Relaxed structures from a DFT study of a neutral Ga atom on Si's site in H-covered Si(001)-2×1

They can include metastable forms, forms that only their symmetry keeps from distorting, and reference structures, such as a clean host or a free molecule. Many lattices were held, and may come from another functional. Learned potentials proposed many of the starting structures, and made any amorphous part.

A slab (1 Ga, 48 H and 223 Si atoms, net moment 1 μB), relaxed in r2SCAN+rVV10 with the first 64 atoms held:
272
Lattice="15.3748 0 0 0 15.3748 0 0 0 32.5" pbc="T T F"
H 1.133 1.922 6
H 2.711 1.922 6
H 4.977 1.922 6
H 6.554 1.922 6
H 8.82 1.922 6
H 10.398 1.922 6
H 12.664 1.922 6
H 14.242 1.922 6
H 1.133 5.766 6
H 2.711 5.766 6
H 4.977 5.766 6
H 6.554 5.766 6
H 8.82 5.766 6
H 10.398 5.766 6
H 12.664 5.766 6
H 14.242 5.766 6
H 1.133 9.609 6
H 2.711 9.609 6
H 4.977 9.609 6
H 6.554 9.609 6
H 8.82 9.609 6
H 10.398 9.609 6
H 12.664 9.609 6
H 14.242 9.609 6
H 1.133 13.453 6
H 2.711 13.453 6
H 4.977 13.453 6
H 6.554 13.453 6
H 8.82 13.453 6
H 10.398 13.453 6
H 12.664 13.453 6
H 14.242 13.453 6
Si 0 1.922 6.968
Si 3.844 1.922 6.968
Si 7.687 1.922 6.968
Si 11.531 1.922 6.968
Si 0 5.766 6.968
Si 3.844 5.766 6.968
Si 7.687 5.766 6.968
Si 11.531 5.766 6.968
Si 0 9.609 6.968
Si 3.844 9.609 6.968
Si 7.687 9.609 6.968
Si 11.531 9.609 6.968
Si 0 13.453 6.968
Si 3.844 13.453 6.968
Si 7.687 13.453 6.968
Si 11.531 13.453 6.968
Si 0 0 8.327
Si 3.844 0 8.327
Si 7.687 0 8.327
Si 11.531 0 8.327
Si 0 3.844 8.327
Si 3.844 3.844 8.327
Si 7.687 3.844 8.327
Si 11.531 3.844 8.327
Si 0 7.687 8.327
Si 3.844 7.687 8.327
Si 7.687 7.687 8.327
Si 11.531 7.687 8.327
Si 0 11.531 8.327
Si 3.844 11.531 8.327
Si 7.687 11.531 8.327
Si 11.531 11.531 8.327
Si 1.922 0 9.68
Si 5.766 0 9.686
Si 9.609 0 9.679
Si 13.453 0 9.686
Si 1.922 3.843 9.68
Si 5.766 3.843 9.686
Si 9.609 3.844 9.68
Si 13.453 3.844 9.686
Si 1.922 7.687 9.68
Si 5.766 7.687 9.686
Si 9.609 7.687 9.68
Si 13.453 7.687 9.686
Si 1.922 11.531 9.68
Si 5.766 11.531 9.686
Si 9.609 11.531 9.679
Si 13.453 11.531 9.686
Si 1.922 1.921 11.034
Si 5.766 1.921 11.044
Si 9.61 1.922 11.033
Si 13.453 1.922 11.045
Si 1.922 5.765 11.034
Si 5.766 5.765 11.045
Si 9.609 5.765 11.033
Si 13.453 5.765 11.045
Si 1.922 9.609 11.034
Si 5.765 9.609 11.045
Si 9.609 9.609 11.033
Si 13.453 9.609 11.045
Si 1.922 13.453 11.034
Si 5.766 13.453 11.044
Si 9.609 13.453 11.033
Si 13.453 13.453 11.045
Si 0.007 1.921 12.397
Si 3.838 1.921 12.396
Si 7.695 1.921 12.396
Si 11.524 1.922 12.396
Si 0.007 5.765 12.396
Si 3.837 5.765 12.396
Si 7.694 5.765 12.396
Si 11.524 5.766 12.396
Si 0.007 9.609 12.396
Si 3.837 9.609 12.396
Si 7.694 9.609 12.396
Si 11.524 9.61 12.396
Si 0.007 13.452 12.397
Si 3.838 13.453 12.396
Si 7.694 13.452 12.396
Si 11.524 13.453 12.396
Si 0.01 -0.001 13.755
Si 3.834 0 13.754
Si 7.699 -0.001 13.754
Si 11.521 0 13.754
Si 0.011 3.843 13.754
Si 3.833 3.843 13.754
Si 7.699 3.842 13.754
Si 11.521 3.844 13.754
Si 0.01 7.687 13.753
Si 3.833 7.687 13.753
Si 7.698 7.687 13.754
Si 11.521 7.688 13.754
Si 0.011 11.531 13.754
Si 3.833 11.531 13.754
Si 7.699 11.531 13.753
Si 11.521 11.531 13.754
Si 1.923 -0.001 15.132
Si 5.768 -0.001 15.091
Si 9.609 -0.001 15.134
Si 13.451 -0.001 15.091
Si 1.922 3.843 15.134
Si 5.766 3.843 15.089
Si 9.61 3.843 15.134
Si 13.453 3.843 15.089
Si 1.922 7.686 15.132
Si 5.766 7.687 15.089
Si 9.609 7.687 15.134
Si 13.453 7.687 15.089
Si 1.922 11.53 15.134
Si 5.766 11.53 15.089
Si 9.609 11.53 15.134
Si 13.452 11.53 15.09
Si 5.767 1.922 16.44
Si 13.452 1.921 16.438
Si 5.766 5.764 16.438
Si 13.453 5.765 16.437
Si 5.766 9.608 16.437
Si 13.453 9.609 16.437
Si 5.767 13.45 16.44
Si 13.452 13.451 16.439
Si 1.921 1.92 16.5
Si 9.61 1.921 16.501
Si 1.921 5.765 16.499
Si 9.61 5.765 16.501
Si 1.921 9.608 16.5
Si 9.61 9.608 16.501
Si 1.922 13.453 16.499
Si 9.61 13.452 16.501
Si 3.878 1.921 17.825
Si 7.657 1.923 17.829
Si 11.564 1.922 17.829
Si 15.342 1.921 17.825
Si 3.877 5.765 17.824
Si 7.654 5.766 17.826
Si 11.566 5.765 17.826
Si 15.341 5.765 17.825
Si 3.876 9.608 17.824
Si 7.654 9.606 17.825
Si 11.565 9.606 17.827
Si 15.341 9.608 17.825
Si 7.657 13.449 17.828
Si 11.562 13.449 17.83
Si 3.877 13.453 17.825
Si 15.342 13.453 17.825
Si 3.892 -0.001 19.184
Si 15.324 0 19.184
Si 3.892 3.844 19.181
Si 7.645 3.847 19.19
Si 11.578 3.845 19.186
Si 15.326 3.842 19.181
Si 3.892 7.687 19.182
Si 7.64 7.686 19.187
Si 11.581 7.685 19.185
Si 15.325 7.687 19.183
Si 3.891 11.53 19.181
Si 7.644 11.524 19.189
Si 11.578 11.525 19.188
Si 15.327 11.532 19.18
Si 7.639 15.373 19.185
Si 11.58 15.373 19.184
Si 1.921 -0.001 20.439
Si 1.921 3.844 20.437
Si 1.921 7.687 20.438
Si 9.612 7.683 20.44
Si 1.921 11.529 20.438
Si 9.609 15.372 20.44
Si 9.613 3.857 20.451
Si 9.611 11.511 20.452
Si 5.766 0 20.637
Si 13.452 -0.001 20.641
Si 5.766 3.846 20.633
Si 13.455 3.844 20.636
Si 5.764 7.687 20.636
Si 13.455 7.686 20.64
Si 5.766 11.529 20.632
Si 13.457 11.529 20.635
Si 1.921 1.922 21.757
Si 9.61 1.925 21.758
Si 1.923 5.765 21.759
Si 9.604 5.779 21.788
Si 1.923 9.608 21.759
Si 9.607 9.585 21.786
Si 9.61 13.444 21.757
Si 1.921 13.451 21.757
Si 5.765 1.925 22.034
Si 13.45 1.923 22.033
Si 5.774 5.765 22.04
Si 13.45 5.761 22.032
Si 5.774 9.608 22.039
Si 13.451 9.613 22.032
Si 5.765 13.448 22.034
Si 13.45 13.45 22.033
Si 0.112 1.922 23.258
Si 3.728 1.923 23.259
Si 7.801 1.931 23.253
Si 11.415 1.928 23.264
Si 0.111 5.765 23.255
Si 3.733 5.766 23.256
Si 7.792 5.811 23.269
Si 11.43 5.793 23.277
Si 0.112 9.607 23.255
Si 3.734 9.607 23.256
Si 7.794 9.568 23.265
Si 11.431 9.579 23.276
Si 0.112 13.45 23.258
Si 7.801 13.443 23.253
Si 11.415 13.443 23.263
Si 3.729 13.45 23.259
Si 0.718 -0.001 24.474
Si 3.123 -0.001 24.475
Si 8.41 -0.001 24.477
Si 0.719 3.844 24.475
Si 3.123 3.846 24.476
Si 8.412 3.869 24.476
Si 10.815 3.859 24.477
Si 0.719 7.686 24.474
Si 3.124 7.686 24.476
Si 0.719 11.527 24.475
Si 3.124 11.527 24.476
Si 8.411 11.504 24.477
Si 10.815 11.513 24.477
Si 10.812 15.373 24.477
Si 10.9 7.688 24.567
Ga 8.45 7.684 24.76
H 11.689 7.687 25.837
H 0.183 -0.001 25.867
H 3.66 -0.001 25.867
H 0.181 3.842 25.867
H 3.661 3.842 25.868
H 7.878 3.835 25.869
H 11.345 3.838 25.872
H 0.182 7.686 25.866
H 3.66 7.687 25.869
H 0.182 11.529 25.867
H 3.661 11.531 25.868
H 7.874 11.537 25.869
H 11.346 11.531 25.871
H 7.868 15.373 25.868
H 11.347 15.371 25.87
H 7.797 7.695 26.173

A slab (1 Ga, 48 H and 223 Si atoms, net moment 1 μB), relaxed in r2SCAN+rVV10 with the first 64 atoms held:
272
Lattice="15.3748 0 0 0 15.3748 0 0 0 32.5" pbc="T T F"
H 1.133 1.922 6
H 2.711 1.922 6
H 4.977 1.922 6
H 6.554 1.922 6
H 8.82 1.922 6
H 10.398 1.922 6
H 12.664 1.922 6
H 14.242 1.922 6
H 1.133 5.766 6
H 2.711 5.766 6
H 4.977 5.766 6
H 6.554 5.766 6
H 8.82 5.766 6
H 10.398 5.766 6
H 12.664 5.766 6
H 14.242 5.766 6
H 1.133 9.609 6
H 2.711 9.609 6
H 4.977 9.609 6
H 6.554 9.609 6
H 8.82 9.609 6
H 10.398 9.609 6
H 12.664 9.609 6
H 14.242 9.609 6
H 1.133 13.453 6
H 2.711 13.453 6
H 4.977 13.453 6
H 6.554 13.453 6
H 8.82 13.453 6
H 10.398 13.453 6
H 12.664 13.453 6
H 14.242 13.453 6
Si 0 1.922 6.968
Si 3.844 1.922 6.968
Si 7.687 1.922 6.968
Si 11.531 1.922 6.968
Si 0 5.766 6.968
Si 3.844 5.766 6.968
Si 7.687 5.766 6.968
Si 11.531 5.766 6.968
Si 0 9.609 6.968
Si 3.844 9.609 6.968
Si 7.687 9.609 6.968
Si 11.531 9.609 6.968
Si 0 13.453 6.968
Si 3.844 13.453 6.968
Si 7.687 13.453 6.968
Si 11.531 13.453 6.968
Si 0 0 8.327
Si 3.844 0 8.327
Si 7.687 0 8.327
Si 11.531 0 8.327
Si 0 3.844 8.327
Si 3.844 3.844 8.327
Si 7.687 3.844 8.327
Si 11.531 3.844 8.327
Si 0 7.687 8.327
Si 3.844 7.687 8.327
Si 7.687 7.687 8.327
Si 11.531 7.687 8.327
Si 0 11.531 8.327
Si 3.844 11.531 8.327
Si 7.687 11.531 8.327
Si 11.531 11.531 8.327
Si 1.922 0 9.68
Si 5.765 0 9.686
Si 9.609 0.001 9.68
Si 13.453 0.001 9.686
Si 1.922 3.844 9.68
Si 5.765 3.844 9.686
Si 9.609 3.844 9.68
Si 13.453 3.844 9.686
Si 1.922 7.687 9.68
Si 5.765 7.687 9.686
Si 9.609 7.688 9.679
Si 13.453 7.688 9.686
Si 1.922 11.531 9.68
Si 5.765 11.531 9.686
Si 9.609 11.531 9.68
Si 13.453 11.531 9.686
Si 1.922 1.922 11.034
Si 5.766 1.922 11.044
Si 9.609 1.922 11.034
Si 13.453 1.922 11.046
Si 1.922 5.765 11.034
Si 5.766 5.765 11.044
Si 9.609 5.766 11.033
Si 13.453 5.766 11.045
Si 1.922 9.609 11.034
Si 5.766 9.609 11.044
Si 9.609 9.609 11.033
Si 13.453 9.61 11.045
Si 1.923 13.452 11.035
Si 5.767 13.453 11.044
Si 9.609 13.453 11.033
Si 13.452 13.453 11.045
Si 0.006 1.923 12.397
Si 3.838 1.923 12.396
Si 7.694 1.923 12.397
Si 11.523 1.924 12.397
Si 0.006 5.767 12.397
Si 3.837 5.767 12.396
Si 7.694 5.767 12.396
Si 11.523 5.767 12.396
Si 0.006 9.61 12.397
Si 3.838 9.609 12.396
Si 7.694 9.61 12.396
Si 11.523 9.61 12.396
Si 0.006 13.453 12.396
Si 3.839 13.453 12.397
Si 7.694 13.454 12.397
Si 11.523 13.455 12.396
Si 0.012 0 13.753
Si 3.836 0.001 13.753
Si 7.7 0 13.754
Si 11.52 0.001 13.754
Si 0.011 3.845 13.754
Si 3.835 3.844 13.753
Si 7.699 3.844 13.754
Si 11.52 3.845 13.754
Si 0.011 7.688 13.754
Si 3.834 7.688 13.754
Si 7.698 7.688 13.754
Si 11.519 7.688 13.754
Si 0.011 11.532 13.754
Si 3.836 11.531 13.753
Si 7.699 11.53 13.753
Si 11.52 11.532 13.753
Si 1.924 0.002 15.131
Si 5.768 0.002 15.09
Si 9.609 0.004 15.135
Si 13.453 0.001 15.087
Si 1.922 3.847 15.133
Si 5.766 3.846 15.089
Si 9.608 3.847 15.134
Si 13.451 3.846 15.089
Si 1.922 7.69 15.133
Si 5.765 7.688 15.089
Si 9.608 7.689 15.134
Si 13.451 7.689 15.089
Si 1.924 11.535 15.131
Si 5.767 11.531 15.09
Si 9.608 11.532 15.134
Si 13.451 11.533 15.088
Si 5.77 1.924 16.438
Si 13.455 1.922 16.433
Si 5.768 5.767 16.439
Si 13.453 5.768 16.438
Si 5.768 9.608 16.439
Si 13.452 9.61 16.436
Si 5.771 13.453 16.438
Si 13.457 13.454 16.435
Si 1.923 1.923 16.497
Si 9.61 1.924 16.501
Si 1.924 5.768 16.499
Si 9.608 5.767 16.502
Si 1.923 9.614 16.496
Si 9.609 9.609 16.501
Si 1.93 13.455 16.499
Si 9.611 13.454 16.499
Si 3.877 1.927 17.822
Si 7.656 1.932 17.83
Si 11.567 1.925 17.821
Si 15.342 1.926 17.821
Si 3.877 5.771 17.826
Si 7.654 5.769 17.83
Si 11.561 5.768 17.828
Si 15.341 5.771 17.823
Si 3.875 9.614 17.821
Si 7.655 9.606 17.83
Si 11.562 9.61 17.826
Si 15.341 9.615 17.82
Si 3.884 13.457 17.828
Si 7.658 13.457 17.828
Si 11.567 13.455 17.822
Si 15.348 13.457 17.819
Si 3.904 0.007 19.183
Si 7.647 0.006 19.184
Si 11.586 0.002 19.176
Si 15.336 0.003 19.176
Si 3.9 3.845 19.18
Si 11.583 3.843 19.181
Si 15.327 3.847 19.177
Si 7.644 3.85 19.195
Si 3.895 7.696 19.18
Si 7.64 7.684 19.196
Si 11.574 7.687 19.188
Si 15.324 7.696 19.177
Si 3.902 11.532 19.184
Si 7.646 11.53 19.185
Si 11.584 11.533 19.179
Si 15.334 11.537 19.176
Si 1.93 0.009 20.435
Si 9.619 0.01 20.436
Si 1.923 3.852 20.429
Si 9.619 3.866 20.448
Si 1.918 7.696 20.429
Si 1.929 11.537 20.435
Si 9.617 11.529 20.44
Si 9.607 7.669 20.459
Si 5.777 0.018 20.642
Si 13.462 0.003 20.627
Si 5.762 3.871 20.643
Si 13.454 3.854 20.635
Si 5.756 7.683 20.641
Si 13.453 7.691 20.635
Si 5.775 11.531 20.642
Si 13.461 11.537 20.628
Si 1.899 5.775 21.745
Si 9.618 13.458 21.75
Si 1.936 1.932 21.753
Si 9.627 1.932 21.756
Si 9.596 5.755 21.798
Si 1.931 9.615 21.755
Si 9.619 9.603 21.761
Si 1.93 13.46 21.752
Si 5.79 1.944 22.041
Si 13.467 1.924 22.018
Si 13.444 5.775 22.036
Si 5.788 9.604 22.044
Si 13.46 9.62 22.022
Si 5.775 13.461 22.029
Si 13.46 13.458 22.023
Si 5.76 5.775 22.054
Si 0.122 1.931 23.247
Si 3.707 5.778 23.222
Si 0.118 9.619 23.25
Si 7.811 13.471 23.249
Si 3.744 1.938 23.256
Si 7.832 1.95 23.268
Si 11.442 1.928 23.251
Si 0.101 5.775 23.25
Si 11.419 5.773 23.265
Si 3.74 9.613 23.257
Si 7.826 9.615 23.276
Si 11.435 9.61 23.255
Si 0.12 13.462 23.251
Si 3.738 13.463 23.254
Si 11.427 13.457 23.251
Ga 7.751 5.799 23.38
Si 0.726 0.011 24.467
Si 3.131 0.013 24.469
Si 8.426 0.012 24.467
Si 10.83 0.007 24.468
Si 10.869 3.839 24.494
Si 0.718 3.854 24.466
Si 3.121 3.864 24.462
Si 0.715 7.696 24.469
Si 3.118 7.687 24.465
Si 10.845 7.707 24.5
Si 0.724 11.54 24.469
Si 3.13 11.538 24.47
Si 10.821 11.536 24.469
Si 8.417 11.552 24.467
Si 8.477 3.812 24.562
Si 8.448 7.753 24.59
H 0.187 0.01 25.858
H 3.665 0.007 25.863
H 7.889 0.006 25.859
H 0.176 3.846 25.856
H 11.479 3.818 25.857
H 3.661 3.875 25.853
H 0.172 7.7 25.859
H 3.659 7.676 25.856
H 11.467 7.717 25.858
H 0.186 11.542 25.86
H 3.664 11.543 25.863
H 11.363 11.542 25.859
H 7.882 11.561 25.86
H 11.371 15.373 25.859
H 8.012 3.658 25.974
H 8.01 7.967 26.003

A slab (1 Ga, 48 H and 223 Si atoms, net moment 1 μB), relaxed in r2SCAN+rVV10 with the first 64 atoms held:
272
Lattice="15.3748 0 0 0 15.3748 0 0 0 32.5" pbc="T T F"
H 1.133 1.922 6
H 2.711 1.922 6
H 4.977 1.922 6
H 6.554 1.922 6
H 8.82 1.922 6
H 10.398 1.922 6
H 12.664 1.922 6
H 14.242 1.922 6
H 1.133 5.766 6
H 2.711 5.766 6
H 4.977 5.766 6
H 6.554 5.766 6
H 8.82 5.766 6
H 10.398 5.766 6
H 12.664 5.766 6
H 14.242 5.766 6
H 1.133 9.609 6
H 2.711 9.609 6
H 4.977 9.609 6
H 6.554 9.609 6
H 8.82 9.609 6
H 10.398 9.609 6
H 12.664 9.609 6
H 14.242 9.609 6
H 1.133 13.453 6
H 2.711 13.453 6
H 4.977 13.453 6
H 6.554 13.453 6
H 8.82 13.453 6
H 10.398 13.453 6
H 12.664 13.453 6
H 14.242 13.453 6
Si 0 1.922 6.968
Si 3.844 1.922 6.968
Si 7.687 1.922 6.968
Si 11.531 1.922 6.968
Si 0 5.766 6.968
Si 3.844 5.766 6.968
Si 7.687 5.766 6.968
Si 11.531 5.766 6.968
Si 0 9.609 6.968
Si 3.844 9.609 6.968
Si 7.687 9.609 6.968
Si 11.531 9.609 6.968
Si 0 13.453 6.968
Si 3.844 13.453 6.968
Si 7.687 13.453 6.968
Si 11.531 13.453 6.968
Si 0 0 8.327
Si 3.844 0 8.327
Si 7.687 0 8.327
Si 11.531 0 8.327
Si 0 3.844 8.327
Si 3.844 3.844 8.327
Si 7.687 3.844 8.327
Si 11.531 3.844 8.327
Si 0 7.687 8.327
Si 3.844 7.687 8.327
Si 7.687 7.687 8.327
Si 11.531 7.687 8.327
Si 0 11.531 8.327
Si 3.844 11.531 8.327
Si 7.687 11.531 8.327
Si 11.531 11.531 8.327
Si 1.922 0 9.68
Si 5.766 0 9.685
Si 9.609 0 9.68
Si 13.453 0.001 9.685
Si 1.922 3.843 9.68
Si 5.766 3.844 9.685
Si 9.609 3.844 9.68
Si 13.453 3.844 9.686
Si 1.922 7.687 9.68
Si 5.765 7.687 9.685
Si 9.609 7.687 9.68
Si 13.453 7.687 9.685
Si 1.922 11.531 9.68
Si 5.765 11.531 9.685
Si 9.609 11.531 9.68
Si 13.453 11.53 9.685
Si 1.922 1.921 11.033
Si 5.765 1.922 11.044
Si 9.609 1.922 11.034
Si 13.453 1.922 11.044
Si 1.922 5.765 11.033
Si 5.765 5.765 11.044
Si 9.609 5.766 11.033
Si 13.453 5.766 11.044
Si 1.922 9.609 11.034
Si 5.765 9.609 11.044
Si 9.609 9.609 11.033
Si 13.453 9.609 11.044
Si 1.922 13.453 11.034
Si 5.765 13.453 11.043
Si 9.609 13.453 11.034
Si 13.453 13.453 11.041
Si 0.007 1.922 12.395
Si 3.838 1.922 12.395
Si 7.693 1.922 12.396
Si 11.524 1.922 12.396
Si 0.006 5.765 12.395
Si 3.837 5.765 12.395
Si 7.693 5.765 12.395
Si 11.524 5.766 12.395
Si 0.006 9.608 12.395
Si 3.838 9.608 12.396
Si 7.693 9.608 12.395
Si 11.524 9.609 12.396
Si 0.005 13.453 12.394
Si 3.838 13.452 12.396
Si 7.693 13.453 12.396
Si 11.526 13.453 12.394
Si 0.008 11.532 13.75
Si 0.008 -0.001 13.751
Si 3.833 0 13.752
Si 7.697 0 13.752
Si 11.522 -0.001 13.75
Si 0.01 3.844 13.752
Si 3.833 3.843 13.752
Si 7.698 3.843 13.752
Si 11.521 3.844 13.752
Si 0.01 7.687 13.752
Si 3.832 7.687 13.753
Si 7.698 7.687 13.752
Si 11.521 7.687 13.752
Si 3.833 11.531 13.752
Si 7.697 11.53 13.752
Si 11.522 11.532 13.751
Si 5.765 0 15.089
Si 13.453 0.001 15.088
Si 1.921 3.845 15.13
Si 5.765 3.844 15.087
Si 9.61 3.844 15.13
Si 13.453 3.844 15.087
Si 1.921 7.686 15.13
Si 5.765 7.685 15.087
Si 9.609 7.686 15.13
Si 13.452 7.686 15.087
Si 1.92 11.532 15.127
Si 5.765 11.529 15.089
Si 9.61 11.532 15.128
Si 13.453 11.53 15.088
Si 1.921 15.373 15.128
Si 9.61 15.372 15.127
Si 5.765 1.924 16.438
Si 13.452 1.924 16.437
Si 5.765 5.765 16.439
Si 13.452 5.765 16.437
Si 5.765 9.606 16.438
Si 13.452 9.607 16.437
Si 5.765 13.452 16.44
Si 13.452 13.453 16.434
Si 1.919 1.921 16.493
Si 9.613 1.918 16.491
Si 1.922 5.766 16.498
Si 9.608 5.765 16.498
Si 1.917 9.612 16.491
Si 9.612 9.61 16.492
Si 1.923 13.453 16.496
Si 9.607 13.452 16.497
Si 3.87 1.923 17.818
Si 7.663 1.92 17.815
Si 11.563 1.923 17.823
Si 15.343 1.925 17.823
Si 3.875 5.766 17.825
Si 7.655 5.764 17.825
Si 11.563 5.764 17.823
Si 15.342 5.766 17.823
Si 3.867 9.609 17.815
Si 7.661 9.606 17.817
Si 11.562 9.605 17.823
Si 15.342 9.607 17.823
Si 3.877 13.453 17.828
Si 7.654 13.451 17.829
Si 11.562 13.451 17.82
Si 15.344 13.453 17.819
Si 3.893 0.007 19.186
Si 7.637 0.005 19.186
Si 15.331 0 19.176
Si 3.896 3.841 19.185
Si 7.636 3.836 19.183
Si 11.572 3.844 19.184
Si 15.333 3.847 19.184
Si 3.894 7.695 19.183
Si 7.634 7.689 19.185
Si 11.571 7.683 19.184
Si 15.332 7.686 19.184
Si 3.893 11.525 19.185
Si 7.637 11.523 19.186
Si 11.575 11.529 19.176
Si 15.33 11.532 19.175
Si 11.576 15.372 19.175
Si 1.921 0.006 20.441
Si 9.61 0.002 20.44
Si 1.926 3.857 20.448
Si 9.605 3.853 20.448
Si 1.925 7.676 20.448
Si 9.604 7.672 20.448
Si 1.921 11.527 20.44
Si 9.61 11.523 20.441
Si 5.766 0.008 20.643
Si 5.768 3.845 20.615
Si 13.452 3.844 20.628
Si 5.762 7.683 20.615
Si 13.452 7.686 20.628
Si 5.765 11.52 20.643
Si 13.453 11.535 20.622
Si 13.453 15.369 20.622
Si 1.921 1.931 21.76
Si 9.611 1.926 21.76
Si 1.92 5.767 21.797
Si 9.609 5.762 21.798
Si 1.919 9.603 21.76
Si 9.609 9.598 21.761
Si 1.922 13.454 21.753
Si 9.608 13.45 21.754
Si 5.767 1.944 22.046
Si 13.453 1.912 22.01
Si 13.452 5.765 22.023
Si 5.763 9.585 22.045
Si 13.452 9.617 22.011
Si 5.765 13.452 22.036
Si 13.453 13.452 22.021
Ga 5.765 5.765 22.122
Si 0.099 1.919 23.247
Si 11.432 1.915 23.247
Si 0.098 9.614 23.247
Si 11.431 9.61 23.248
Si 3.72 1.945 23.271
Si 7.812 1.943 23.271
Si 0.087 5.766 23.261
Si 3.697 5.767 23.324
Si 7.832 5.76 23.325
Si 11.442 5.763 23.262
Si 3.718 9.586 23.271
Si 7.809 9.583 23.271
Si 0.111 13.453 23.251
Si 3.727 13.452 23.257
Si 7.803 13.45 23.257
Si 11.42 13.45 23.252
Si 0.713 0.001 24.468
Si 3.118 0.005 24.47
Si 8.413 0.003 24.471
Si 0.659 3.835 24.486
Si 3.056 3.845 24.518
Si 8.477 3.842 24.52
Si 10.875 3.831 24.486
Si 0.655 7.697 24.486
Si 3.053 7.686 24.519
Si 8.473 7.683 24.518
Si 10.871 7.694 24.486
Si 0.711 11.531 24.469
Si 3.117 11.525 24.47
Si 8.412 11.522 24.47
Si 10.817 11.528 24.468
Si 10.818 15.373 24.469
H 0.079 3.82 25.861
H 3.575 3.8 25.918
H 7.958 3.797 25.919
H 11.456 3.816 25.861
H 0.075 7.713 25.861
H 3.573 7.73 25.917
H 7.954 7.729 25.918
H 11.45 7.709 25.862
H 0.172 11.535 25.86
H 3.647 11.534 25.866
H 7.883 11.532 25.866
H 11.357 11.531 25.86
H 0.173 15.373 25.86
H 3.647 15.37 25.866
H 7.884 15.369 25.866
H 11.358 15.369 25.86
